First-principles data

According to AFQMC on cohesion (against r²SCAN), BaSr2Sb2O8 (space group R-3m) has a cohesive energy correction ΔE_coh from AFQMC of -0.03 eV/atom. At the r²SCAN+DMFT at 600 K with a fixed double counting level, Ti3Zn2N (space group P4132) shows a magnetic-ion character at the poorer band edge in DMFT, set to 0 if gapless or if a wide band determines the gap of 0.00 %.